First-principles data

LaLu₃S₄F₄ (Imm2) by HSE06 (remark: doubtful: it includes the strain energy of another functional's geometry) → energy of mixing from LaSF and LuSF in the P63/mmc structure 19.10 meV/atom
LaLuS₂F₂ (C2/m) by LDA (remark: doubtful: it includes the strain energy of another functional's geometry) → energy of mixing from LaSF and LuSF in the P63/mmc structure 23.25 meV/atom